Computed values

Crystal, Case, Functional, Remark, "Formation energy of the most stable site plus percolation barrier for migration, charge +1 [eV]"
interstitial H in amorphous InGaZnO4 of low density (5.24 g/cm³), "mean over samples, Fermi level at the conduction band minimum, against ½H2", DD-PBE0, "a learned potential made the glass; the activation energy is too high, to judge by measurements", 0.93